Simulation summary

Cu2In2S3Te in C2, +1.2% shear strain between [100] and [010]
functional: r²SCAN
mean distance to the nearest neighbour: 2.394 Å
shortest distance from Cu to its first shell of neighbours: 2.309 Å
longest distance from Cu to its first shell of neighbours: 2.596 Å

Ga2AlBi3 in No. 25, same cell size and shape as Ga2AlSb3
functional: r²SCAN
mean distance to the nearest neighbour: 2.660 Å
mean distance from the Bi site to its 4 nearest neighbours: 2.662 Å